Relaxed structures from a DFT study of La on Hf's site next to N on O's site in HfZrO4 (Pc)

They can include metastable forms and reference structures, such as a clean host or a free molecule. Learned potentials proposed many of the starting structures, and made any amorphous part.

A periodic cell (Hf23LaNO95Zr24, charge -2), relaxed in DD-r2SCAN (20.5% exact exchange):
144
Lattice="-5.2573 -10.0683 5.0593 -5.2122 5.0342 -10.1186 5.2723 -5.0342 -10.1186" pbc="T T T"
Zr -0.104 -1.187 -17.715
O -1.364 -4.847 -16.431
O -1.352 0.158 -16.445
O -0.663 -2.198 -15.902
Hf -2.423 -6.2 -15.153
Hf 0.218 -3.865 -15.169
Hf -2.393 -1.183 -15.183
O -3.807 -5.197 -13.949
O -1.168 -4.85 -13.919
O -3.781 -0.179 -13.945
O -1.158 0.152 -13.923
O -4.522 -2.864 -13.367
O 0.734 -2.887 -13.364
O -1.858 -2.182 -13.4
O -4.509 -7.932 -13.344
O -1.913 -7.177 -13.335
Zr -2.737 -3.867 -12.652
Zr -2.754 -8.877 -12.626
Zr -5.416 -6.172 -12.608
Zr -0.124 -6.197 -12.635
Zr 2.511 -3.86 -12.646
Zr -0.107 -1.188 -12.643
Zr -2.745 1.159 -12.644
O -3.987 -10.282 -11.376
O -1.363 -9.881 -11.372
O -3.846 -5.354 -11.44
O 1.275 -5.225 -11.379
O -1.313 -4.808 -11.371
O 3.888 -4.83 -11.378
O -3.993 -0.157 -11.393
O -1.348 0.196 -11.383
O -3.174 -2.769 -10.94
O -5.99 -1.911 -10.938
O -3.269 -7.951 -10.757
O -5.932 -7.295 -10.822
O -0.685 -7.199 -10.823
O 1.95 -2.864 -10.844
O -0.615 -2.135 -10.797
O -3.307 2.185 -10.814
Hf -2.417 -11.24 -10.129
Hf -5.038 -8.922 -10.109
Hf 0.19 -8.884 -10.124
Hf -2.422 -6.194 -10.116
Hf 2.834 -6.199 -10.126
Hf 0.211 -3.86 -10.117
La -5.147 -3.791 -10.088
Hf -2.397 -1.149 -10.127
Hf -5.054 1.169 -10.131
O -3.795 -10.293 -8.852
O -1.183 -9.889 -8.875
O 1.451 -5.221 -8.867
O -1.165 -4.857 -8.859
O 4.07 -4.864 -8.864
O -3.825 -0.213 -8.865
O -6.457 0.201 -8.864
O -1.19 0.202 -8.853
O -3.739 -5.301 -8.749
O -6.548 -4.992 -8.707
O -7.082 -2.23 -8.399
O -1.9 -12.236 -8.316
O -4.536 -7.95 -8.281
O 0.714 -7.911 -8.308
O -7.127 -7.289 -8.291
O -1.88 -7.225 -8.296
O 3.325 -7.191 -8.303
O 0.71 -2.887 -8.296
O -1.907 -2.173 -8.32
O -4.544 2.134 -8.291
O -4.475 -2.858 -7.957
Zr -0.131 -11.245 -7.601
Zr -2.752 -8.899 -7.603
Zr 2.478 -8.885 -7.592
Zr -0.134 -6.217 -7.59
Zr -8.001 -3.884 -7.582
Zr 2.497 -3.86 -7.596
Zr -0.145 -1.184 -7.591
Zr -2.766 1.165 -7.587
Zr -5.374 -6.254 -7.539
Zr -2.74 -3.869 -7.529
Zr -5.404 -1.158 -7.549
O -1.37 -9.883 -6.351
O -3.981 -10.26 -6.321
O 1.241 -10.259 -6.332
O -9.236 -5.212 -6.306
O -4.004 -5.238 -6.264
O 1.244 -5.24 -6.327
O -1.362 -4.866 -6.311
O -6.62 -4.834 -6.256
O -4.004 -0.199 -6.302
O -1.411 0.183 -6.317
O -0.686 -12.248 -5.795
O -3.323 -7.895 -5.778
O 1.925 -7.893 -5.777
O -0.697 -7.211 -5.765
O 1.904 -2.868 -5.809
O -8.554 -2.849 -5.76
O -0.71 -2.188 -5.771
O -3.32 2.166 -5.758
O -5.944 -7.219 -5.727
O -5.947 -2.149 -5.711
O -3.258 -2.914 -5.603
Hf -2.423 -11.24 -5.078
Hf 0.184 -8.902 -5.067
Hf 0.197 -3.867 -5.079
Hf 0.191 -13.912 -5.033
Hf -5.038 -8.909 -5.049
Hf -7.68 -6.201 -5.036
Hf -2.445 -6.216 -5.048
Hf -5.063 -3.86 -5.049
Hf -2.431 -1.169 -5.039
O -1.21 -9.887 -3.87
O -3.828 -10.291 -3.803
O -9.062 -5.234 -3.791
O -3.835 -5.23 -3.78
O -6.443 -4.844 -3.773
O -1.22 -4.817 -3.824
O -3.823 -0.192 -3.794
O -1.202 0.198 -3.8
O -1.905 -12.29 -3.331
O -4.581 -7.91 -3.261
O -1.932 -7.196 -3.275
O 0.688 -2.871 -3.259
O -7.193 -7.189 -3.218
O -4.583 -2.874 -3.209
O -1.927 -2.114 -3.195
Zr -0.173 -6.174 -2.576
Zr -2.794 -3.826 -2.554
Zr -2.752 -8.941 -2.509
Zr -5.391 -6.222 -2.53
Zr -0.139 -1.169 -2.52
O -4.106 -10.241 -1.25
N -1.503 -10.016 -1.328
O -4.025 -5.201 -1.26
O -1.416 -4.686 -1.282
O -3.348 -7.859 -0.705
O -5.962 -7.21 -0.708
O -3.347 -2.838 -0.698
O -0.682 -2.133 -0.667
Hf -2.462 -11.257 0.001
Hf -5.072 -8.89 0
Hf -2.472 -6.144 -0.04
O -3.873 -10.265 1.263
O -3.848 -5.216 1.263
O -4.539 -7.905 1.817

A periodic cell (Hf23LaNO95Zr24, charge +2), relaxed in r2SCAN:
144
Lattice="-5.2808 -10.1022 5.078 -5.2348 5.0511 -10.1561 5.2962 -5.0511 -10.1561" pbc="T T T"
Zr -0.099 -1.203 -17.786
O -1.352 -4.843 -16.485
O -1.31 0.234 -16.489
O -0.659 -2.17 -15.934
Hf -2.412 -6.146 -15.176
Hf 0.232 -3.867 -15.211
Hf -2.401 -1.184 -15.245
O -1.171 -4.855 -13.957
O -3.805 -0.163 -13.993
O -3.84 -5.224 -13.946
O -1.19 0.18 -13.945
O -1.935 -7.192 -13.39
O -4.544 -2.865 -13.439
O 0.719 -2.905 -13.381
O -1.907 -2.169 -13.415
O -4.599 -7.942 -13.313
Zr -2.762 -8.904 -12.693
Zr -5.376 -6.165 -12.723
Zr -0.135 -6.216 -12.664
Zr 2.525 -3.859 -12.676
Zr -0.124 -1.212 -12.665
Zr -2.775 1.122 -12.697
Zr -2.786 -3.839 -12.634
O -1.348 -9.9 -11.468
O -3.999 -0.135 -11.461
O -3.948 -10.372 -11.439
O -3.987 -5.363 -11.409
O 1.255 -5.239 -11.415
O -1.383 -4.844 -11.395
O 3.886 -4.848 -11.394
O -1.372 0.213 -11.406
O -6.046 -2.061 -11.026
O -3.357 2.252 -10.968
O -0.709 -7.24 -10.861
O 1.951 -2.866 -10.857
O -3.322 -2.804 -10.905
O -0.675 -2.168 -10.854
O -3.354 -7.971 -10.822
O -6.007 -7.236 -10.363
Hf -2.392 -11.305 -10.204
Hf 0.201 -8.927 -10.176
Hf 2.824 -6.236 -10.173
Hf 0.191 -3.887 -10.162
Hf -2.436 -1.172 -10.167
Hf -5.078 1.173 -10.157
Hf -4.983 -9.108 -10.126
Hf -2.45 -6.231 -10.14
La -5.272 -3.889 -9.945
N -6.207 -6.395 -9.209
O -3.817 -10.397 -8.908
O -1.194 -9.927 -8.919
O 1.433 -5.274 -8.916
O -1.16 -4.877 -8.883
O 4.058 -4.89 -8.883
O -3.831 -0.194 -8.911
O -6.477 0.157 -8.899
O -1.199 0.206 -8.878
O -3.7 -5.305 -8.716
O -7.044 -2.363 -8.514
O -1.891 -12.295 -8.37
O 0.72 -2.888 -8.365
O -1.908 -2.162 -8.378
O -4.518 -8.118 -8.322
O 0.714 -7.967 -8.344
O -1.899 -7.273 -8.349
O 3.344 -7.228 -8.34
O -7.052 -7.134 -8.311
O -4.561 2.15 -8.348
O -4.464 -2.854 -8.003
Zr 2.483 -3.925 -7.673
Zr -0.153 -11.243 -7.6
Zr -2.732 -8.979 -7.649
Zr 2.488 -8.919 -7.62
Zr -0.14 -6.267 -7.642
Zr -2.699 -3.848 -7.556
Zr -0.181 -1.205 -7.634
Zr -5.397 -1.137 -7.575
Zr -2.765 1.187 -7.607
Zr -8.1 -3.71 -7.417
Zr -5.051 -6.49 -7.295
O -6.576 -4.932 -6.614
O 1.269 -5.298 -6.36
O -3.994 -10.289 -6.316
O 1.25 -10.293 -6.321
O -1.4 -9.91 -6.317
O -9.306 -5.174 -6.292
O -1.337 -4.882 -6.328
O -4.028 -0.197 -6.32
O -1.421 0.201 -6.318
O -3.932 -5.164 -6.225
O -3.491 -7.748 -5.967
O 1.899 -2.945 -5.897
O -0.711 -12.275 -5.765
O 1.932 -7.919 -5.784
O -0.742 -7.262 -5.803
O -6.065 -2.202 -5.811
O -0.696 -2.212 -5.827
O -3.331 2.165 -5.771
O -8.645 -2.82 -5.674
O -6.01 -7.273 -5.634
O -3.264 -2.858 -5.633
Hf 0.188 -8.907 -5.081
Hf -7.731 -6.195 -5.106
Hf -2.423 -6.202 -5.064
Hf 0.186 -3.921 -5.126
Hf -5.048 -3.799 -5.089
Hf 0.121 -13.966 -5.014
Hf -2.447 -11.296 -5.046
Hf -5.074 -8.988 -5.036
Hf -2.407 -1.148 -5.034
O -6.489 -4.828 -3.93
O -3.833 -10.292 -3.785
O -1.202 -9.889 -3.805
O -9.116 -5.223 -3.811
O -3.848 -5.239 -3.784
O -1.202 -4.831 -3.818
O -3.802 -0.174 -3.801
O -1.109 0.17 -3.782
O 0.844 -2.744 -3.428
O -4.563 -7.932 -3.277
O -1.951 -7.233 -3.325
O -4.597 -2.863 -3.254
O -1.913 -12.295 -3.224
O -7.245 -7.178 -3.249
O -1.883 -2.145 -3.202
Zr -5.425 -6.201 -2.607
Zr -0.175 -6.227 -2.566
Zr -2.801 -3.841 -2.555
Zr -2.807 -8.888 -2.52
Zr -0.117 -1.188 -2.484
O -1.607 -10.138 -1.294
O -4.037 -5.244 -1.266
O -1.409 -4.754 -1.27
O -4.177 -10.247 -1.241
O -5.969 -7.228 -0.755
O -3.348 -7.912 -0.718
O -3.371 -2.857 -0.718
O -0.7 -2.161 -0.689
Hf -2.823 -11.314 -0.094
Hf -2.472 -6.173 -0.053
Hf -5.106 -8.85 0.038
O -3.679 -10.147 1.317
O -3.849 -5.261 1.278
O -4.573 -7.869 1.857

A periodic cell (Hf23LaNO95Zr24), relaxed in r2SCAN:
144
Lattice="-5.2808 -10.1022 5.078 -5.2348 5.0511 -10.1561 5.2962 -5.0511 -10.1561" pbc="T T T"
Zr -0.101 -1.193 -17.779
O -1.37 -4.861 -16.488
O -1.361 0.149 -16.511
O -0.668 -2.192 -15.934
Hf -2.433 -6.215 -15.206
Hf 0.215 -3.873 -15.22
Hf -2.419 -1.179 -15.239
O -3.82 -5.224 -13.974
O -1.185 -4.842 -13.959
O -3.802 -0.167 -13.977
O -1.217 0.278 -13.967
O -4.534 -7.939 -13.419
O -1.923 -7.201 -13.39
O -4.538 -2.866 -13.44
O 0.722 -2.885 -13.404
O -1.893 -2.141 -13.423
Zr -2.746 -8.916 -12.676
Zr -5.385 -6.243 -12.69
Zr -0.135 -6.205 -12.679
Zr -2.774 -3.86 -12.673
Zr 2.507 -3.86 -12.69
Zr -0.13 -1.166 -12.713
Zr -2.801 1.186 -12.668
O -3.986 -0.115 -11.466
O -4.004 -10.307 -11.433
O -1.369 -9.91 -11.404
O -3.925 -5.354 -11.442
O 1.268 -5.238 -11.414
O -1.351 -4.825 -11.397
O 3.907 -4.845 -11.42
O -1.364 0.215 -11.427
O -6.01 -2.008 -10.993
O -6.013 -7.302 -10.915
O -0.693 -7.229 -10.856
O 1.96 -2.869 -10.863
O -3.28 -2.785 -10.939
O -0.642 -2.148 -10.855
O -3.321 2.209 -10.868
O -3.313 -7.947 -10.827
Hf -2.429 -11.284 -10.166
Hf -5.072 -8.935 -10.195
Hf 0.199 -8.917 -10.157
Hf 2.848 -6.223 -10.167
Hf 0.208 -3.871 -10.157
Hf -2.415 -1.164 -10.18
Hf -5.082 1.182 -10.152
Hf -2.427 -6.214 -10.148
La -5.219 -3.878 -9.991
O -3.838 -10.326 -8.91
O -1.182 -9.926 -8.899
O 1.467 -5.252 -8.899
O -1.142 -4.872 -8.877
O 4.095 -4.869 -8.898
O -3.834 -0.216 -8.912
O -6.476 0.152 -8.888
O -1.194 0.206 -8.894
N -6.621 -5.506 -8.705
O -3.691 -5.294 -8.73
O -7.054 -2.376 -8.484
O -4.576 -7.99 -8.364
O -1.91 -2.167 -8.375
O -1.919 -12.264 -8.334
O 0.717 -7.957 -8.338
O -1.897 -7.261 -8.34
O 3.351 -7.229 -8.346
O 0.719 -2.892 -8.331
O -4.566 2.138 -8.326
O -7.178 -6.836 -8.236
O -4.474 -2.875 -7.976
Zr -2.756 -8.957 -7.653
Zr -0.125 -11.291 -7.622
Zr 2.492 -8.921 -7.618
Zr -0.13 -6.257 -7.624
Zr -8.054 -3.94 -7.595
Zr 2.512 -3.897 -7.643
Zr -5.409 -1.163 -7.561
Zr -0.161 -1.196 -7.643
Zr -2.774 1.177 -7.622
Zr -2.701 -3.843 -7.534
Zr -5.155 -6.346 -7.4
O -4.004 -10.287 -6.353
O 1.241 -10.295 -6.336
O -1.393 -9.909 -6.348
O 1.244 -5.278 -6.345
O -9.274 -5.243 -6.339
O -1.348 -4.882 -6.316
O -6.602 -4.824 -6.261
O -4.014 -0.19 -6.329
O -1.398 0.191 -6.344
O -3.954 -5.186 -6.219
O -3.414 -7.828 -5.896
O -0.687 -12.287 -5.789
O 1.929 -7.914 -5.796
O -0.72 -7.253 -5.787
O -8.587 -2.86 -5.795
O 1.921 -2.945 -5.809
O -0.7 -2.201 -5.811
O -3.335 2.178 -5.778
O -5.985 -7.268 -5.702
O -5.965 -2.133 -5.718
O -3.265 -2.883 -5.614
Hf 0.196 -13.972 -5.074
Hf -2.43 -11.287 -5.09
Hf -5.07 -8.97 -5.075
Hf 0.186 -8.933 -5.084
Hf -7.694 -6.2 -5.06
Hf -2.432 -6.219 -5.062
Hf 0.187 -3.903 -5.1
Hf -2.435 -1.149 -5.055
Hf -5.077 -3.828 -5.037
O -3.836 -10.299 -3.836
O -1.201 -9.913 -3.829
O -3.837 -5.25 -3.763
O -9.094 -5.238 -3.816
O -6.46 -4.85 -3.774
O -1.206 -4.834 -3.812
O -3.843 -0.19 -3.806
O -1.218 0.219 -3.813
O -1.939 -12.292 -3.292
O -4.575 -7.94 -3.28
O -1.941 -7.226 -3.304
O 0.763 -2.84 -3.297
O -7.221 -7.202 -3.226
O -4.595 -2.876 -3.195
O -1.913 -2.132 -3.218
Zr -2.806 -8.908 -2.573
Zr -0.163 -6.218 -2.569
Zr -5.413 -6.228 -2.533
Zr -2.799 -3.843 -2.541
Zr -0.16 -1.16 -2.543
O -4.095 -10.289 -1.296
O -1.538 -10.021 -1.341
O -1.414 -4.746 -1.261
O -4.034 -5.236 -1.24
O -3.347 -7.922 -0.734
O -5.98 -7.228 -0.702
O -3.355 -2.853 -0.69
O -0.688 -2.154 -0.687
Hf -2.591 -11.302 -0.146
Hf -5.104 -8.917 -0.008
Hf -2.465 -6.193 -0.037
O -3.919 -10.294 1.216
O -3.842 -5.266 1.284
O -4.559 -7.938 1.82

A periodic cell (Hf23LaNO95Zr24, charge -2), relaxed in r2SCAN:
144
Lattice="-5.2808 -10.1022 5.078 -5.2348 5.0511 -10.1561 5.2962 -5.0511 -10.1561" pbc="T T T"
Zr -0.102 -1.191 -17.784
O -1.372 -4.863 -16.49
O -1.36 0.159 -16.503
O -0.665 -2.208 -15.959
Hf -2.431 -6.221 -15.212
Hf 0.222 -3.878 -15.228
Hf -2.401 -1.187 -15.242
O -3.82 -5.217 -14.001
O -1.168 -4.863 -13.971
O -3.793 -0.183 -13.997
O -1.157 0.155 -13.975
O -1.87 -2.187 -13.451
O -4.534 -7.961 -13.392
O -1.925 -7.198 -13.385
O -4.545 -2.877 -13.418
O 0.734 -2.899 -13.415
Zr -2.765 -8.906 -12.675
Zr -5.438 -6.191 -12.657
Zr -0.122 -6.217 -12.685
Zr -2.748 -3.88 -12.703
Zr 2.524 -3.873 -12.695
Zr -0.105 -1.193 -12.692
Zr -2.757 1.161 -12.693
O -3.864 -5.376 -11.48
O -4.007 -10.318 -11.415
O -1.371 -9.914 -11.411
O 1.278 -5.243 -11.418
O -1.321 -4.823 -11.41
O 3.903 -4.845 -11.416
O -4.014 -0.158 -11.432
O -1.356 0.198 -11.421
O -3.189 -2.775 -10.982
O -6.018 -1.922 -10.98
O -5.957 -7.321 -10.858
O -0.688 -7.226 -10.862
O 1.959 -2.87 -10.883
O -3.321 2.196 -10.851
O -3.284 -7.976 -10.793
O -0.619 -2.146 -10.835
Hf -2.426 -11.278 -10.169
Hf 0.193 -8.914 -10.165
Hf -2.431 -6.214 -10.157
Hf 2.848 -6.22 -10.166
Hf 0.214 -3.873 -10.158
Hf -2.407 -1.153 -10.166
Hf -5.075 1.174 -10.171
Hf -5.058 -8.952 -10.149
La -5.166 -3.805 -10.127
O -3.807 -10.33 -8.884
O -1.184 -9.92 -8.908
O 1.462 -5.241 -8.9
O -1.166 -4.871 -8.892
O 4.092 -4.877 -8.897
O -3.838 -0.217 -8.897
O -6.482 0.205 -8.898
O -1.19 0.204 -8.885
O -3.751 -5.32 -8.783
O -6.571 -5.007 -8.74
O -7.117 -2.236 -8.431
O -1.918 -2.179 -8.352
O -1.912 -12.275 -8.347
O -4.559 -7.979 -8.313
O 0.713 -7.94 -8.34
O -7.163 -7.312 -8.32
O -1.892 -7.246 -8.326
O 3.336 -7.213 -8.334
O 0.71 -2.899 -8.327
O -4.567 2.139 -8.321
O -4.497 -2.868 -7.987
Zr -0.13 -11.282 -7.632
Zr -2.763 -8.929 -7.634
Zr 2.49 -8.915 -7.624
Zr -5.396 -6.277 -7.567
Zr -0.134 -6.238 -7.621
Zr -8.036 -3.896 -7.612
Zr -2.751 -3.881 -7.559
Zr 2.509 -3.873 -7.627
Zr -5.428 -1.16 -7.578
Zr -0.144 -1.189 -7.621
Zr -2.777 1.168 -7.618
O 1.244 -10.294 -6.352
O -1.379 -9.915 -6.371
O -4.002 -10.295 -6.341
O -4.025 -5.256 -6.285
O 1.247 -5.258 -6.348
O -9.28 -5.229 -6.325
O -1.371 -4.882 -6.332
O -6.652 -4.85 -6.276
O -4.023 -0.201 -6.322
O -1.419 0.184 -6.337
O -0.688 -12.291 -5.813
O -3.338 -7.919 -5.797
O 1.934 -7.917 -5.796
O -0.7 -7.238 -5.784
O -8.591 -2.855 -5.778
O 1.913 -2.875 -5.829
O -0.713 -2.198 -5.791
O -3.334 2.176 -5.777
O -5.97 -7.246 -5.745
O -5.973 -2.16 -5.73
O -3.274 -2.92 -5.622
Hf 0.194 -13.957 -5.053
Hf -2.433 -11.278 -5.1
Hf -5.059 -8.939 -5.069
Hf 0.186 -8.932 -5.089
Hf -7.713 -6.222 -5.057
Hf -2.454 -6.237 -5.07
Hf -5.084 -3.873 -5.07
Hf 0.2 -3.88 -5.1
Hf -2.439 -1.173 -5.059
O -1.211 -9.917 -3.883
O -3.839 -10.329 -3.816
O -9.097 -5.254 -3.804
O -3.848 -5.252 -3.794
O -6.467 -4.857 -3.787
O -1.221 -4.83 -3.839
O -3.835 -0.196 -3.807
O -1.202 0.201 -3.814
O -1.918 -12.328 -3.343
O -4.604 -7.94 -3.272
O -1.944 -7.218 -3.289
O 0.687 -2.883 -3.272
O -7.228 -7.212 -3.231
O -4.607 -2.886 -3.221
O -1.938 -2.119 -3.206
Zr -0.174 -6.196 -2.59
Zr -2.805 -3.84 -2.568
Zr -2.763 -8.97 -2.521
Zr -5.414 -6.243 -2.542
Zr -0.138 -1.173 -2.531
O -4.125 -10.277 -1.251
N -1.51 -10.05 -1.329
O -4.045 -5.219 -1.262
O -1.425 -4.699 -1.284
O -3.362 -7.884 -0.704
O -5.988 -7.237 -0.708
O -3.363 -2.844 -0.698
O -0.685 -2.142 -0.667
Hf -2.472 -11.296 0
Hf -5.093 -8.919 -0.003
Hf -2.481 -6.163 -0.043
O -3.885 -10.302 1.268
O -3.861 -5.237 1.269
O -4.563 -7.934 1.824
